First-principles data

r²SCAN predicts that the HfNZr2 (010) surface (space group Cmc2_1, orthorhombic) (outermost layer Zr, subsurface Hf) has a work function of 3.39 eV. r²SCAN predicts that the Ge2MnZr6 (0001) surface (space group P-62m, hexagonal) (outermost layer Zr3Mn, subsurface Zr3Ge2) has a work function of 3.48 eV. r²SCAN predicts that the 6H-perovskite Ba3Ir2MgO9 (0001) surface (outermost layer Mg, subsurface BaO3) has a work function of 2.55 eV. r²SCAN+rVV10 gives the La3N2Sn (010) surface (space group Pmmn, orthorhombic) (outermost layer LaSn, subsurface N) a work function of 4.12 eV. r²SCAN predicts that the N5Y4Zr (100) surface (space group I4/m, tetragonal) (outermost layer Y, subsurface N) has a work function of 1.44 eV. r²SCAN predicts that the filled skutterudite As12LaRu4 (110) surface (space group Im-3, cubic) (outermost layer half a plane of As, subsurface Ru2As2) has a work function of 4.79 eV. In experiments on Mn (I-43m), the work function is 4.1 eV (photoelectric). r²SCAN predicts that the elemental manganese (211) surface (space group I-43m, cubic) (outermost layer 5 Mn (out of 6 Mn), subsurface 2 Mn) has a work function of 3.94 eV. r²SCAN predicts that the (011) surface of MnU2N3 (space group Immm) (ending in N over U) has a work function of 2.79 eV. r²SCAN gives the Al2C3Ti5 MAX phase (0001) surface (outermost layer Al, subsurface Ti and C) a work function of 4.25 eV. r²SCAN gives the Al4Ba2CuIr (100) surface (space group Amm2, orthorhombic) (outermost layer half a plane of BaCu, subsurface Al) a work function of 2.70 eV. r²SCAN gives the antiperovskite CdNNi3 (100) surface (outermost layer NiCd, subsurface Ni2N) a work function of 4.42 eV. r²SCAN gives the (110) surface of YCr2Al20 (space group Fd-3m) (ending in 2 Al over 5 Al) a work function of 4.37 eV. r²SCAN predicts that the stannite copper manganese tin selenide (110) surface (outermost layer 0.5 Se (out of Cu2Se2), subsurface MnSnSe2) has a work function of 5.42 eV. r²SCAN predicts that the LaPdRh (011) surface (space group Imma, orthorhombic) (outermost layer La, subsurface RhPd2) has a work function of 2.16 eV. r²SCAN predicts that the IrO6ScSr2 (11-1) surface (space group C2/m, monoclinic) (outermost layer Sr2O2, subsurface O) has a work function of 2.89 eV. r²SCAN gives the Ge2IrY (001) surface (space group Immm, orthorhombic) (outermost layer 2 Ge, subsurface 2 Ir) a work function of 4.71 eV. r²SCAN predicts that the NbSbSi (001) surface (space group P4/nmm, tetragonal) (outermost layer Sb, subsurface Nb) has a work function of 4.89 eV. r²SCAN predicts that the Heusler Co2FeGe (100) surface (space group Fm-3m, cubic) (outermost layer half a plane of FeGe, subsurface 2 Co) has a work function of 4.27 eV. r²SCAN predicts that the SbSc5Se5 (010) surface (space group C2/m, monoclinic) (outermost layer SbSc5Se5, subsurface SbSc5Se5) has a work function of 3.60 eV. r²SCAN gives the (101) surface of Th2AlH4 (space group I4/mcm) (ending in H over H) a work function of 3.29 eV. r²SCAN predicts that the C3Y4 (110) surface (space group I-43d, cubic) (outermost layer half a plane of C, subsurface C and Y) has a work function of 3.45 eV. r²SCAN gives the Co4MgTi (110) surface (space group F-43m, cubic) (outermost layer MgTiCo2, subsurface 2 Co) a work function of 4.02 eV. r²SCAN+rVV10 predicts that the (110) surface of Cu2ZnGeTe3S (space group Cm) (ending in half a plane of Te over Zn) has a work function of 4.99 eV. r²SCAN gives the (010) surface of Cu2ZnGeTe2S2 (space group Fmm2) (ending in ZnGeS2 over Cu2Te2) a work function of 5.34 eV.